DFT results

Formula & Space group & System & Method & Remark & Result \\
\hline
Al3 Pt1 Y4 & Pmm2 & -3% biaxial strain in the (010) plane & DFT-PBEsol & - & density of states within about 0.2 eV of the Fermi level 0.857 states/eV per atom; energy relative to the unstrained cell 16.74 meV/atom; mean in-plane stress, positive in tension -3.963 GPa \\
face-centered tetragonal In & - & +3% uniaxial strain along [001] & PBEsol+D3 & - & density of states within about 0.2 eV of the Fermi level 0.404 states/eV per atom; mean Fermi velocity 16.24 10⁵ m/s \\
Hf6NiAs2 & P-62m & - & DFT (r2SCAN) & - & density of states within about 0.2 eV of the Fermi level 0.553 states/eV per atom \\
Ag1 Cu3 & P4/nmm & - & rSCAN & - & density of states within about 0.2 eV of the Fermi level 0.284 states/eV per atom \\
Nb1 Pd2 & Immm & +2.4% biaxial strain in the (001) plane & DFT (LDA) & - & density of states within about 0.2 eV of the Fermi level 0.654 states/eV per atom; mean Fermi velocity 5.103 10⁵ m/s \\
Al1 Co4 Ta3 & P4/mmm & - & DFT (r2SCAN) & - & density of states within about 0.2 eV of the Fermi level 0.577 states/eV per atom \\
Ba2Zn7Al & P-4m2 & - & hybrid DFT (HSE06) & - & density of states within about 0.2 eV of the Fermi level 0.516 states/eV per atom \\
As1 Bi1 La2 & P4/mmm & on the lattice of Y2AsBi & DFT (r2SCAN) & - & density of states within about 0.2 eV of the Fermi level 0.087 states/eV per atom; shear modulus (Hill average) 45.77 GPa; Young's modulus (Hill average) 120.7 GPa; elastic constant C11 171.0 GPa; elastic constant C12 129.3 GPa; elastic constant C13 30.74 GPa \\
SrMgAg5 & I-4m2 & -1% biaxial strain in the (001) plane & hybrid DFT (HSE06) & - & density of states within about 0.2 eV of the Fermi level 0.377 states/eV per atom; energy relative to the unstrained cell 1.567 meV/atom; mean in-plane stress, positive in tension -1.094 GPa \\
Ca1 Ce3 Se4 & Cmmm & - & DFT-PBEsol & - & density of states within about 0.2 eV of the Fermi level 2.975 states/eV per atom; spin polarisation near the Fermi level 72.71 %; shear modulus (Hill average) 40.58 GPa; Young's modulus (Hill average) 101.2 GPa; largest spin moment on one atom 0.888 μB; Poisson's ratio (Hill average) 0.247 \\
ScCu3P2 & P-3m1 & on the lattice of YCu3P2 & rev-vdW-DF2 & - & density of states within about 0.2 eV of the Fermi level 0.104 states/eV per atom \\
Co1 Fe1 Pd1 Pt1 & Pmmm & - & r2SCAN-L & - & density of states within about 0.2 eV of the Fermi level 0.506 states/eV per atom; mean Fermi velocity 4.411 10⁵ m/s; spin polarisation near the Fermi level -38.62 %; largest spin moment on one atom 3.064 μB \\
Au1 Co2 In3 Ni4 & Pm & - & vdW-DF-cx & - & density of states within about 0.2 eV of the Fermi level 1.133 states/eV per atom; spin polarisation near the Fermi level -55.37 %; largest spin moment on one atom 1.774 μB \\
Hf2VS4Se2 & Cm & - & rev-vdW-DF2 & - & density of states within about 0.2 eV of the Fermi level 0.485 states/eV per atom; spin polarisation near the Fermi level 85.53 %; largest spin moment on one atom 1.075 μB \\
W3CrB4 & Imm2 & +0.75% uniaxial strain along [100] & DFT-PBEsol & - & density of states within about 0.2 eV of the Fermi level 0.446 states/eV per atom; energy relative to the unstrained cell 0.730 meV/atom; uniaxial stress, positive in tension 3.305 GPa \\
Hg1 Pb3 Te4 & P4/mmm & at 8 GPa & SCAN & doubtful: the average over energy may be far from the value at the Fermi level itself, and can even change the other way & density of states within about 0.2 eV of the Fermi level 0.278 states/eV per atom \\
TaTi5Co2 & P-4m2 & - & DFT-PBEsol & - & density of states within about 0.2 eV of the Fermi level 1.361 states/eV per atom \\
Ag3 Cu4 Sn3 & P3m1 & -4.5% biaxial strain in the (0001) plane, other dimensions held & DFT (r2SCAN) & - & density of states within about 0.2 eV of the Fermi level 0.331 states/eV per atom; energy relative to the unstrained cell 52.03 meV/atom; mean in-plane stress, positive in tension -10.82 GPa \\
Li3 Mg1 & Pm$\bar{3}$m & - & hybrid DFT (HSE06) & - & density of states within about 0.2 eV of the Fermi level 0.372 states/eV per atom \\
Co1 Ni1 Ru4 Ta2 & P4/mmm & -3% uniaxial strain along [001], other dimensions held & DFT-PBEsol & - & density of states within about 0.2 eV of the Fermi level 1.001 states/eV per atom; uniaxial stress, positive in tension -12.41 GPa \\
LaPt4In & Cmmm & - & DFT (r2SCAN) & - & density of states within about 0.2 eV of the Fermi level 0.376 states/eV per atom \\
Cu1 Nb4 Pt1 W2 & R$\bar{3}$m & - & DFT-PBEsol & - & density of states within about 0.2 eV of the Fermi level 1.034 states/eV per atom; shear modulus (Hill average) 56.90 GPa; Young's modulus (Hill average) 157.5 GPa; elastic constant C11 326.1 GPa; elastic constant C12 185.5 GPa; elastic constant C13 166.5 GPa \\
Nb3Fe & P4/mmm & - & DFT (r2SCAN) & - & density of states within about 0.2 eV of the Fermi level 0.973 states/eV per atom; mean Fermi velocity 4.394 10⁵ m/s; spin polarisation near the Fermi level -5.52 %; largest spin moment on one atom 2.288 μB \\
layered perovskite Sr$_2$RuO$_4$ & I4/mmm & - & MS2 & - & density of states within about 0.2 eV of the Fermi level 0.507 states/eV per atom \\